Calculated properties

## Ba2BN2Cl (space group R-3m)
r2SCAN+rVV10 results
mean atomic volume: 24.0 Å^3/atom

## Ba3Au (space group P-3m1)
isotropic Eliashberg theory in PBEsol results
T_c (isotropic Migdal–Eliashberg): 0.0 K

## HfSn (space group P2_13)
r2SCAN results
E_f: -0.29 eV atom⁻¹

## Ba3Sc2H2O5 (space group I4/mmm)
r2SCAN+rVV10 results
theoretical smallest valence-to-conduction band separation at the same k-point: 4.13 eV

## CuGe2N3 (space group Cmc2_1)
HSE06 results
mean atomic volume: 11.2 Å^3/atom

## ScMgSbTe (space group P3m1)
r2SCAN+rVV10 results
E_f: -1.02 eV atom⁻¹

## Rb4K6Tl5Cl15 (space group Immm)
r2SCAN+rVV10 results
E_f: -1.91 eV atom⁻¹

## IBr5Cl4 (space group I4)
rev-vdW-DF2 results
calculated density: 3.18 g/cm³
decomposition energy (negative if stable): 163 meV/atom
density of states at the Fermi level: 0.86 per eV per atom

## CuSb2 (space group Pa-3)
PBEsol results
mean atomic volume: 21.6 Å^3/atom

## MgOsB (space group P6_222), without spin polarization
r2SCAN results
mean atomic volume: 14.0 Å^3/atom

## Ga3O3(BO3) (space group P6_3/m)
G0W0 with spin-orbit coupling results
theoretical E_g: 5.98 eV

## DySCl (space group Pmmn)
r2SCAN+D4 results
lowest optical phonon frequency ω_opt(Γ): 64 cm-1
highest optical phonon frequency for q → 0 including the nonanalytic term: 353 cm-1
minimum principal static dielectric constant ε_s,min: 5.29

## NaBaFeH7 (space group Pmn2_1)
PBEsol results
calculated density: 3.35 g/cm³

## Li4SeBr2 (space group R3m)
r2SCAN+D4 results
remark: without LO-TO splitting
highest Γ-point phonon frequency: 393 cm-1

## K2B2P2O7 (space group P-3m1)
r2SCAN+rVV10 results
magnetic moment per atom: 0.00 μB per atom

## BaPd2Sn2 (space group P4/nmm)
r2SCAN, for the best-conducting or the mean polarisation results
energy of the lowest-lying plasmon mode for the most conducting or the mean polarization: 11.34 eV

## Cs2KCoH6 (space group Fm-3m)
HSE06 results
theoretical E_g: 4.16 eV

## In6Te2Se7 (space group Cm)
r2SCAN+rVV10, averaged at 300 K results
direction-averaged hole mass: 1.526 mₑ

## Ag2ZnSiS4 (space group Pc)
HSE06 results
theoretical smallest valence-to-conduction band separation at the same k-point: 3.10 eV
expt.: optical gap = 3.28 eV

## Zn3BeS4 (space group Pmm2)
HSE06 results
theoretical smallest valence-to-conduction band separation at the same k-point: 3.88 eV

## BaHg2O2 (space group Cmcm)
r2SCAN+rVV10 results
calculated density: 8.87 g/cm³
decomposition energy (negative if stable): 55 meV/atom
cohesive energy (E_coh): 3.26 eV atom⁻¹

## Tl2WMoO8 (space group P3)
r2SCAN+rVV10 results
mean atomic volume: 17.1 Å^3/atom

## NaGaH4 (space group Cmcm)
r2SCAN+rVV10 results
E_f: -0.16 eV atom⁻¹

## CsRbCu2Se2 (space group Amm2)
the Bethe-Salpeter equation (on r2SCAN's bands) results
BSE-calculated electron–hole binding energy of the lowest-lying spin-singlet exciton: 0.598 eV
energy of the first bright exciton relative to the lowest singlet exciton: 0.000 meV
E(first non-dark singlet) − E(S_1): 0.000 meV
total oscillator strength per unit volume of the lowest-energy bright exciton: 2.38 per nm³
oscillator strength f of the lowest-energy bright exciton, maximized over light polarization: 7.1 per nm³
energy of the lowest singlet exciton relative to the lowest triplet: 83.2 meV